First-principles data

Calculations on a neutral K vacancy in KBi2SbO6 [R3] (40-atom cell) with r2SCAN+D3(BJ) yield a total magnetic moment per cell of 1 Bohr magnetons and a largest on-site spin moment of 0.137 Bohr magnetons.
With DFT (r2SCAN), we obtain for Rh replacing Ca (RhCa) in orthorhombic calcium zirconium trioxide (substitution level 1/8) a total magnetic moment per cell of 3 Bohr magnetons and a largest on-site spin moment of 2.124 Bohr magnetons.
With DFT (r2SCAN), we obtain for a neutral Sb vacancy defect (VSb) (site 3 of 3) in InGa5As3Sb3 [Pmm2] (24-atom host supercell) (remark: doubtful) a total magnetic moment per cell of 0.469 Bohr magnetons and a largest on-site spin moment of 0.056 Bohr magnetons.
Calculations on Lu substituting for Ta in wolframite-type GaTaO4 [P2/c] (1 in 8) with DFT-PBEsol (remark: doubtful: two programs disagree under PBEsol) yield a total magnetic moment per cell of 2 Bohr magnetons.
With DFT-PBEsol, we obtain for Ir replacing Ge (IrGe) in HfGeO4 (hafnium germanate) [I41/a] (dopant: Ir, 12.5%) a total magnetic moment per cell of 1 Bohr magnetons and a largest on-site spin moment of 0.479 Bohr magnetons.
Calculations on Cl substituting for S (next to 4 Cd) in CdZnSSe [P3m1] (25% Cl) with DFT (r2SCAN) (remark: doubtful) yield a total magnetic moment per cell of 0.156 Bohr magnetons and a largest on-site spin moment of 0.044 Bohr magnetons.
Calculations on Fe replacing Cu (FeCu) in delafossite copper aluminum dioxide [R-3m] (dopant: Fe, 25%) with hybrid DFT (HSE06) yield a total magnetic moment per cell of 3 Bohr magnetons.
Calculations on Zn replacing Cu (ZnCu) in Cu2PtC6N8H6 [P-3m1] (substitution level 1/6) with DFT (LDA) yield a total magnetic moment per cell of 0.986 Bohr magnetons and a largest on-site spin moment of 0.124 Bohr magnetons.
Calculations on As substituting for Se in MgCdSe2 [P-4m2] (1 in 16) with WC yield a total magnetic moment per cell of 1 Bohr magnetons and a largest on-site spin moment of 0.457 Bohr magnetons.
With DFT (r2SCAN), we obtain for In replacing Hg (InHg) in HgGeF6 [R-3] (substitution level 1/4) (remark: doubtful) a total magnetic moment per cell of 0.399 Bohr magnetons and a largest on-site spin moment of 0.035 Bohr magnetons.
With HISS, we obtain for Ge replacing Mn (GeMn) (site 1 of 2) in Mn4CrSe8 [R-3m] (substitution level 1/8) a total magnetic moment per cell of 31 Bohr magnetons and a largest on-site spin moment of 4.536 Bohr magnetons.
With DFT (r2SCAN), we obtain for Na replacing Si (NaSi) in zinc orthosilicate-II (substitution level 1/6) a total magnetic moment per cell of 3 Bohr magnetons and a largest on-site spin moment of 0.580 Bohr magnetons.
Calculations on a neutral Ni vacancy defect (VNi) (next to 6 Au and 6 Ni) in Ni7Au2 [P-31m] (27-atom host supercell) with DFT (r2SCAN) (remark: doubtful) yield a total magnetic moment per cell of 15.16 Bohr magnetons.
Calculations on S replacing F (SF) (site 1 of 3) in SrMnF5 [C2/c] (substitution level 1/20) with DFT (r2SCAN) (remark: not the ground state) yield a total magnetic moment per cell of 15 Bohr magnetons and a largest on-site spin moment of 3.394 Bohr magnetons.
With DFT-PBEsol, we obtain for a neutral In vacancy (site 1 of 2) in RbScIn2Cl6 [R3] (30-atom cell) (remark: doubtful) a total magnetic moment per cell of 1 Bohr magnetons and a largest on-site spin moment of 0.341 Bohr magnetons.
With DFT (LDA), we obtain for Cr replacing vanadium (Cr_V) in TaVO5 [Pnma] (substitution level 1/4) a total magnetic moment per cell of 1 Bohr magnetons and a largest on-site spin moment of 0.715 Bohr magnetons.
Calculations on a neutral Si vacancy defect (VSi) in YTiSi2O7 [C2] (33-atom host supercell) with DFT (r2SCAN) yield a total magnetic moment per cell of 1 Bohr magnetons and a largest on-site spin moment of 0.584 Bohr magnetons.
Calculations on the neutral H interstitial (H_i) in BeZnTe2 [P-4m2] (32-atom host supercell) with MS-B86bl yield a total magnetic moment per cell of 1 Bohr magnetons and a largest on-site spin moment of 0.288 Bohr magnetons.
With DFT (r2SCAN), we obtain for a neutral Ca-on-Ru antisite (CaRu) in CaRu2O6 [P-31m] (27-atom host supercell) a total magnetic moment per cell of 0.000 Bohr magnetons.
Calculations on a neutral F interstitial in Ga3AlSb4 [P-4m2] (32-atom cell) with DFT (r2SCAN) yield a total magnetic moment per cell of 1 Bohr magnetons and a largest on-site spin moment of 0.321 Bohr magnetons.
Calculations on O replacing N (ON) (site 1 of 3) in Mg2TiSiN4 [Pmn21] (substitution level 1/16) with DFT-PBEsol (remark: doubtful: the moment doesn't fit the electron count, so bands are partly filled on this k-mesh) yield a total magnetic moment per cell of 0.852 Bohr magnetons and a largest on-site spin moment of 0.375 Bohr magnetons.
With r2SCAN+rVV10, we obtain for P substituting for S (site 1 of 5) in a sheet of TiSn4S5Se5 (1 in 10) (remark: doubtful) a total magnetic moment per cell of 0.333 Bohr magnetons and a largest on-site spin moment of 0.081 Bohr magnetons.
With optB88-vdW, we obtain for Hg substituting for Ag in AgAlTe2 [I-42d] (1 in 8) (remark: doubtful) a total magnetic moment per cell of 0.399 Bohr magnetons and a largest on-site spin moment of 0.105 Bohr magnetons.
Calculations on Pb replacing Li (PbLi) (site 2 of 5) in Li4WO5 [P-1] (substitution level 1/16) with r2SCAN+rVV10 yield a total magnetic moment per cell of 1 Bohr magnetons and a largest on-site spin moment of 0.158 Bohr magnetons.
Calculations on a neutral Ga vacancy defect (VGa) (site 6 of 7) in Ga7N2P3As2 [P1] (28-atom host supercell) with PBEsol0 (remark: doubtful) yield a total magnetic moment per cell of 0.500 Bohr magnetons and a largest on-site spin moment of 0.261 Bohr magnetons.
With DFT-PBEsol, we obtain for vanadium replacing Hf (site 1 of 2) in Hf3ZrO8 [C2/m] (substitution level 1/12) a total magnetic moment per cell of 1 Bohr magnetons and a largest on-site spin moment of 0.837 Bohr magnetons.
With DFT (LDA), we obtain for a neutral Ca vacancy defect (VCa) in CaTiF6 (calcium fluorotitanate) [R-3] (32-atom host supercell) a total magnetic moment per cell of 2 Bohr magnetons and a largest on-site spin moment of 0.160 Bohr magnetons.
Calculations on neutral interstitial Ca (Ca_i) in Ca5P3H [P63/mcm] (36-atom host supercell) with DFT (LDA) (remark: doubtful) yield a total magnetic moment per cell of 0.185 Bohr magnetons and a largest on-site spin moment of 0.021 Bohr magnetons.
Calculations on Sn replacing Sb (SnSb) (site 2 of 2) in CsNaMg2Sb2 [P4mm] (substitution level 1/8) with DFT (r2SCAN) (remark: doubtful) yield a total magnetic moment per cell of 0.333 Bohr magnetons and a largest on-site spin moment of 0.090 Bohr magnetons.
Calculations on Ag substituting for Zn in Be3ZnSe4 [P-43m] (1 in 8) with HSE12 yield a total magnetic moment per cell of 1 Bohr magnetons and a largest on-site spin moment of 0.141 Bohr magnetons.
With DFT (r2SCAN), we obtain for a neutral Al vacancy (6-fold site) in Al2O3 [P63/mmc] (40-atom cell) a total magnetic moment per cell of 3 Bohr magnetons and a largest on-site spin moment of 0.457 Bohr magnetons.
With DFT-PBEsol, we obtain for a neutral O vacancy (site 3 of 3) in FeTeO3F [P21/c] (48-atom cell) (remark: not the ground state) a total magnetic moment per cell of 38 Bohr magnetons and a largest on-site spin moment of 3.850 Bohr magnetons.